crystal & symmetry & theory & μ$_{p}$ (full-matrix-element calculation) [cm2/V·s] \\
\hline
geikielite (MgTiO$_{3}$) & - & full matrix elements in PBEsol, on HSE06's bands & 3 \\
ZnBe2Te3 & Cc & full matrix elements in PBEsol, on HSE06's bands & 260 \\
MgAl$_{2}$Te$_{4}$ & I$\bar{4}$ & full matrix elements in PBEsol, on HSE06's bands & 49 \\
Rb$_{3}$Ag$_{3}$P$_{2}$ & R$\bar{3}$m & full matrix elements in PBEsol, on HSE06's bands & 8 \\